Si(111), with one Cl on each top Si atom, etch step (*Si)2SiCl2 + H(g) → (*Si)SiHCl2 + *Si• (H• breaking the Si-Si back bond; once the site has reacted with 1 Cl2), 1.15 nm² cell by HSE06-D3(BJ)//r2SCAN+rVV10 (remark: this method missed its lab check on barriers; an adsorbed atom starts beneath the surface; includes the strain of a crowded layer; its electronic state is in doubt; semilocal DFT tends to lower or remove radicals' barriers; the path was followed in a higher electronic state) -> reverse activation energy 2.35 eV
amorphous Al2O3 on amorphous In3GaZn2O8, O atom (bonded to 1 H at 0.98 Å, 1 Zn at 1.97 Å, 1 Ga at 1.98 Å and 1 In at 2.45 Å; bonded to the added H; 1.6 Å into the amorphous In3GaZn2O8 from the interface) at an In vacancy with added 2 H (charge +1; 1.5 Å into the amorphous In3GaZn2O8 from the interface) in a stack by hybrid DFT (HSE06) (remark: one small model of the interface; includes a wider rearrangement of the stack) -> q_O (IAO, ground state) -0.84 e
4-atom In cluster on θ-TaN(0001) terminated by one monolayer of NH in the next N positions, most stable configuration found, no reaction with the surface by r2SCAN+rVV10 (remark: this method missed its lab check; the program warned about an electronic state; the slab's magnetism may be an artefact; an idealized termination) -> E_b = [n E_adatom/slab − E_cluster/slab − (n − 1) E_slab]/n -0.26 eV, dissociation energy for loss of one atom as an isolated adatom -0.42 eV, E_b/n relative to isolated gas-phase atoms (positive = bound) 1.88 eV, ΔE of fission into supported clusters of size 2 and 2 -0.43 eV
clean Mo(110), Si atom (in SiH; bonded to H, and to 4 Mo of the surface) of reacted SiH3 (split into SiH (on Mo) and 2 × H (on Mo)), areal coverage of 0.89 per square nanometer by r2SCAN+rVV10 (remark: other products may be lower) -> Si–H bond length 1.49 angstrom, distance from Si to the nearest surface Mo atom 2.44 angstrom, largest Si(adsorbate)–Mo(surface) bond distance 2.81 angstrom, height above the topmost non-hydrogen atom of the adsorbate-free surface 1.8 angstrom
4H-CSi, Si-N pair (Si_C–N_C), 4H polytype, charge +1, on the C site with 4 Si at 1.89 Å and the C site with 4 Si at 1.88 to 1.90 Å, atom: N with 4 Si at 1.88 to 1.92 Å, part of the defect by PBEsol ΔSCF on r2SCAN geometries (remark: such values missed their lab check) -> N 1s XPS chemical shift vs. N on the C site (q = +1) -0.06 eV
ScAl7N8 in Cm, interstitial W, an ordered alloy by DD-RSH-CAM -> d_NN(W–N) at q = -2 2.10 angstrom, d_NN(W–N) at q = -3 2.14 angstrom
adsorbate-free α-Al2O3(0001), ordered monolayer of the carboxylic acid C7HF5O2 (R-COOH → RCOO* + H*, R = pentafluorophenyl, H* on a surface anion) by r2SCAN+rVV10 on rev-vdW-DF2 geometries (remark: this kind of calculation missed its lab check; at one density or more, a surface atom has sunk, which raises the work function, and another form may be as low) -> surface coverage that minimizes the energy per molecule (out of 2.04, 2.56 and 3.41) 2.04 molecules/nm²
clean Ir(111), band of the umbrella of CH3 bonded to Ir (one mode per cell) at the reacting site after the step SiMe3* → SiMe2* + Me* (earlier: SiMe3(NMe2) dissociates at its bond to NMe2), cell area 1.0 nm² by r2SCAN+rVV10 (remark: such values missed their lab check in r2SCAN+rVV10; the product may have lower forms) -> band position (harmonic approximation) 1186 cm^-1, harmonic band position after H → D exchange 905 cm^-1
Al3Nb in I4/mmm, No. 139, vacancy-mediated Y diffusion, Al-site substitutional–vacancy pair, vacancy also on the Al site by optB86b-vdW on r2SCAN geometries (remark: the same calculation in r2SCAN missed its lab check) -> E_a for diffusion at constant c_v 1.31 eV
HBr adsorbed on an amorphous Si3N4 surface carrying 4.3 F and 4.3 NH per nm², molecularly adsorbed at 0.86 per nm² by r2SCAN+rVV10 (remark: one small patch, and a learned potential made the glass; the surface is metastable, as it has a lower form; at best metastable, as a reacted form is lower in r2SCAN+rVV10) -> Bader charge on the adsorbate (net, positive for electron loss) -0.07 e, vacuum level shift upon adsorption 0.43 eV
H2O* → OH* + H*, Ru(0001), 3.1 Me-amd nm⁻² precoverage, 1.59 nm² cell, Me-amd: N,N'-dimethylacetamidinate by optB88-vdW//rev-vdW-DF2 (remark: not checked against measurements) -> ΔE_r (each adsorbed species calculated separately) -0.49 eV
RhAl in Pm-3m, Ti on Al's site by DFT (r2SCAN) -> Bader charge on Ti 1.53 e, μ(Ti) 0 μB, relaxation volume 3.4 Å^3, shortest Ti-Rh interatomic distance 2.59 angstrom, shortest Ti-Al interatomic distance 2.99 angstrom
clean GaN(10-10), surface Ga atom (bonded to 3 N, and to O of the adsorbate; level with the adsorbate-free surface's top heavy atom) beside intact adsorbed CoCp(CO)2, areal coverage of 1.01 per square nanometer by PBEsol ΔSCF on r2SCAN+rVV10 geometries (remark: its lab check passed, but had no case like this) -> Ga 2p3/2 relative binding energy (substrate line set to zero) 0.46 eV
gaseous AlCl2(NEtMe), name: dichloro(ethylmethylamido)aluminium by G0W0@ωB97X-D3(BJ)//ωB97X-D3(BJ) (remark: not checked against measurements) -> BE of occupied level 2 (levels counted from the highest, degeneracies grouped) 11.8 eV, BE of occupied level 3 (levels counted from the highest, degeneracies grouped) 12.1 eV, BE of occupied level 4 (levels counted from the highest, degeneracies grouped) 12.4 eV, BE of occupied level 5 (levels counted from the highest, degeneracies grouped) 12.6 eV, BE of occupied level 6 (levels counted from the highest, degeneracies grouped) 12.9 eV, BE of occupied level 7 (levels counted from the highest, degeneracies grouped) 13.3 eV
Ge(100)(2×1) with two F atoms per dimer (one on each Ge), etch step (*Ge)2(*GeF)GeF + Cl2(g) → (*Ge)2GeClF + *GeClF (Cl2 breaking the Ge-Ge dimer bond), 1.28 nm² surface cell by rev-vdW-DF2//r2SCAN+rVV10 (remark: r2SCAN+rVV10 missed its lab check on barriers; a lower path may exist; a state is metallic, and so sensitive to the k-mesh) -> activation energy from the adsorbed state 0.60 eV, ΔE_TS vs. isolated reactants 0.36 eV, reverse activation energy 3.52 eV, overall energy barrier (largest rise from any state to a later one) 0.60 eV
amorphous oxide of In and Zn in the atomic ratio 1:5, Zn atom (bonded to 4 O; 3.26 Å from the defect) at interstitial H (charge -1; as H on metal; nearest metals Zn at 1.6 Å, In at 1.9 Å, Zn at 2.2 Å, Zn at 3.1 Å and In at 3.2 Å) by DFT (r2SCAN) (remark: not checked against measurements; a learned potential made the glass; usually not the lowest form at this charge; includes a lasting rearrangement of the glass; without the cell's charged background, about 0.2 eV higher per unit of positive charge; with the core hole its sign may differ) -> initial-state Zn 1s core-level binding energy shift relative to the Zn average in the defect-free film -0.02 eV, Zn 1s binding energy shift in the initial-state approximation, relative to the same atom without the defect 0.15 eV
zircon-type O4SiZr, H-H pair (H_i–H_i), charge +1, spin 1/2, about C1 symmetry, nucleus: H with 1 O at 0.99 Å, part of the defect, 2.6 Å from the atom with the most spin by DD-PBE0 on HSE06 geometries (remark: this charge is never the stable one) -> ¹H isotropic hyperfine coupling constant 12.6 MHz, electron–nuclear dipolar coupling A_dip of ¹H (A∥ = A_iso + 2A_dip) 4.12 MHz, Voronoi spin population of the atom 0.016 electrons
amorphous oxide of In and Ga in the atomic ratio 1:5, O atom (bonded to 3 Ga; 3.77 Å from the defect) at interstitial H (charge -1; as a hydroxyl; nearest metals In at 2.5 Å, Ga at 2.6 Å, Ga at 2.6 Å, In at 3.0 Å and Ga at 3.2 Å) by LAK on r2SCAN geometries (remark: such values missed their lab check; a learned potential made the glass; metals trap two of the electrons, and in HSE06 such forms are almost never as stable as charge +1) -> ¹⁷O C_Q 6.59 MHz
amorphous InGaZnO4, Ga atom (bonded to 4 O; 3.91 Å from the defect) at interstitial H (charge +1; as a hydroxyl; nearest metals Ga at 2.5 Å, Ga at 2.5 Å, In at 2.8 Å, In at 2.8 Å and Ga at 3.2 Å) by HSE06 on r2SCAN geometries (remark: such values missed their lab check; a learned potential made the glass; includes a lasting rearrangement of the glass) -> nuclear quadrupole coupling constant C_Q of ⁷¹Ga 13.8 MHz
exit-channel complex of the protolysis ScHBr2(g) + H2(g) → ScH2Br(g) + HBr(g), multiplicity = 1 by ωB97X-D3(BJ) -> separation of the hydrogen and bromine atoms between which the reaction forms a bond 1.44 angstrom, Mayer bond order for the hydrogen–bromine bond established in the course of the reaction 0.90
α-cristobalite SiO2(101) surface with 4.9 single silanol groups per nm², band of the O-H stretch of hydrogen-bonded OH bonded to Si (the higher in wavenumber of 2 such; one mode per cell) at the reacting site after the step O-H* + SiMe3(OMe) → O-SiMe2(OMe)* + CH4, cell area 1.6 nm² by rev-vdW-DF2 (remark: the product may have lower forms) -> bond length averaged over the stretching bonds 0.985 angstrom
monoclinic HfO2, Pb at the Hf position (Pb_Hf), charge -1, spin 1/2, about C1 symmetry, nucleus: Hf with 7 O at 1.99 to 2.25 Å, 3.93 Å from the atom with the most spin by r2SCAN on HSE06 geometries (remark: this charge is never the stable one; the isotropic part lacks core polarization) -> ¹⁷⁷Hf isotropic hyperfine parameter a_iso 5.06 MHz, dipolar ¹⁷⁷Hf hyperfine coupling constant T (A∥ = a_iso + 2T) 0.78 MHz
hydroxylated hexagonal La2O3(0001), with 10.0 OH per nm², surface O atom (bonded to H and 2 La, and to Zr of the adsorbate; donating an H bond to O; 0.1 Å above the adsorbate-free surface's top heavy atom) beside the adsorbed product of the step O-H* + Zr(NEtMe)4 → O-Zr(NEtMe)3* + HNEtMe, coverage 0.83 per nm² by PBEsol ΔSCF on r2SCAN+rVV10 geometries (remark: its lab check passed, but had no case like this; one of several forms of this termination; the surface is metastable, as it has a lower form; the product may have lower forms; a little less sure, as it converged slowly) -> O 1s binding energy (referenced to the vacuum level of the adsorbate-free surface, calibrated to one measured line) 534.62 eV
monoclinic ZrO2 in P21/c, interstitial Hf, in the lowest form on its migration path by DFT-PBEsol (remark: a rival form or path lies close; not checked against measurements) -> defect relaxation volume in charge state +2 at E_F = E_VBM 14.9 Å^3, charge-state +2 relaxation volume, Fermi level pinned to the conduction band edge 16.8 Å^3
Mn substituting for Ni at the Σ5 (210)[001] symmetric tilt grain boundary in CsCl-type NiAl, substituting for Ni 2.7 Å from the boundary plane, one solute atom per 0.73 nm² by DFT (r2SCAN) (remark: not checked against measurements) -> E_seg relative to a substitutional site in bulk NiAl (negative if bound) -0.30 eV
amorphous Ga-Zn oxide (Ga:Zn = 1:2), Zn atom (bonded to 4 O; 3.55 Å from the defect) at interstitial H (charge -1; as a hydroxyl; nearest metals Zn at 2.4 Å, Ga at 2.6 Å, Zn at 2.6 Å, Ga at 2.6 Å and Zn at 3.0 Å) by DFT (r2SCAN) (remark: not checked against measurements; a learned potential made the glass; metals trap two of the electrons, and in HSE06 such forms are almost never as stable as charge +1; without the cell's charged background, about 0.2 eV higher per unit of positive charge; with the core hole its sign may differ) -> initial-state Zn 1s core-level binding energy shift relative to the Zn average in the defect-free film -0.06 eV, Zn 1s binding energy shift in the initial-state approximation, relative to the same atom without the defect 0.06 eV
Ni(EtCp)2 adsorbed on Ni/Si-terminated NiSi(111) precovered with 5.2 Cl per nm², 1.54 nm² cell by optB88-vdW//rev-vdW-DF2 (remark: the same calculation in rev-vdW-DF2 missed its lab check on clean surfaces; the layer rearranges into a higher form than its reference, and a lower one may exist; the search may have missed a lower arrangement of the layer) -> E_ad (negative = bound) -1.56 eV, ΔΔE_ads vs. clean surface (positive = weaker binding) 0.66 eV
Al(CH3)2* on I-precovered Al-terminated γ-TiAl(110) (7.3 I per nm²), surface cell area 1.37 nm² by optB88-vdW//rev-vdW-DF2 (remark: the same calculation in rev-vdW-DF2 missed its lab check on clean surfaces; the surface itself rearranges; the layer rearranges into a lower form than its reference; an adsorbed state may be short-lived; the layer has a lower arrangement that the search missed; the search may have missed a lower arrangement of the layer; may include a further rebuilding of the surface; it binds differently on the clean surface) -> ΔΔE_ads vs. clean surface (positive = weaker binding) 0.23 eV
amorphous oxide of Ga and Zn in the atomic ratio 5:1, Ga atom (with a share of the trapped electrons; neighbours O at 1.84, 1.91 and 2.00 Å; nearest metal Ga at 2.52 Å; 1.21 Å from the defect) at an O vacancy (charge 0; the missing O was bonded to 2 Ga and 1 Zn; nearest metals Ga at 1.2 Å, Ga at 1.6 Å, Zn at 2.5 Å, Ga at 3.1 Å and Ga at 3.3 Å) by DFT (r2SCAN) (remark: such values missed their lab check; a learned potential made the glass; the sign means little, as η is near 1) -> nuclear quadrupole coupling constant C_Q of ⁷¹Ga 25.5 MHz, quadrupolar asymmetry parameter η_Q 0.89
gas-phase oxidative addition Ru(CH3)Cp(CO) + CH4 → RuH(CH3)2Cp(CO) by ωB97M-V//ωB97X-D3(BJ) (remark: this method missed its lab check on activation energies; one step's saddle wasn't found in DFT) -> relative enthalpy ΔH of the singlet TS in step 2 of 2 at 298 K (separated reactants as zero) 12.6 kJ mol⁻¹
wurtzite OZn in P63mc, No. 186, Al at the Zn position (Al_Zn), charge +1, C3v symmetry, local vibrational mode: the 5th highest of 5, in a phonon gap by DFT (r2SCAN) -> proportion of the vibrational mode's kinetic energy localised on the aluminum of the defect 0.28, proportion of the vibrational mode's kinetic energy carried by an O neighbour 1.79 Å away from the Al of the defect (greatest share of 4 such neighbours) 0.14, kinetic energy distribution (KED) fraction for the 2nd most contributing of 4 O atoms located 1.79 Å from the defect Al 0.08, fraction of the mode's kinetic energy on an O atom 1.79 Å from the defect's Al (3rd largest fraction among 4 such atoms) 0.07, fraction of the mode's kinetic energy on a nearby Zn atom 0.07, proportion of the mode's vibrational kinetic energy localized on one O neighbor 1.79 Å from the Al of the defect (4th highest of 4 such neighbors) 0.06
Al2Pt in Fm-3m, No. 225, fluorine trapped by the platinum vacancy by DFT (r2SCAN) (remark: not checked against measurements; the lowest interstitial has a host atom off its site, which may take a high barrier to reach; in the undisturbed crystal it would dissolve less, bind to vacancies more strongly and perhaps move faster) -> base-10 logarithm of the number of vacancies per host atom needed to bind half of the fluorine atoms at 100 °C -24.6, base-10 logarithm of the number of vacancies per host atom needed to bind half of the fluorine atoms at 400 °C -13.7, base-10 logarithm of the number of vacancies per host atom needed to bind half of the fluorine atoms at 800 °C -8.7